Calculated properties

At the r2SCAN ΔSCF on r2SCAN+rVV10 geometries level, an N atom (in C6H18N3Sn; bonded to 2 C and Sn; one of 3 alike) of the adsorbed product of the step O-H* + Sn(NMe2)4 → O-Sn(NMe2)3* + HNMe2 on germanium (100) surface (2×1) whose dimers each carry one hydrogen atom and one OH group, with all the groups on the same side of the row (coverage 0.78 × 10¹⁴ cm⁻²) (remark: its lab check passed, but had no case like this; the product may have lower forms) shows a N 1s binding energy (referenced to the vacuum level of the adsorbate-free surface, calibrated to one measured line) of 403.06 eV.